First-principles data

| Compound | Symmetry | Case | Method | Calculated lowest direct band-gap energy E$_{dir}$ [eV] |
|---|---|---|---|---|
| Ag4SiSe4 | Cm | (010) surface, 17.6 Å film | HISS | 1.342 |